First-principles data

Calculations on a defect pair of Ca at the Ga position and Sn at the Ga position in gallium nitride (charge +1, spin 1/2, about C1 symmetry, nucleus: Ga with 4 N at 1.93 to 1.95 Å, 4.65 Å from the atom with the most spin) with PBEsol on HSE06 geometries (remark: the sign means little, as η is near 1) yield a C_Q(⁶⁹Ga) of 2.91 MHz.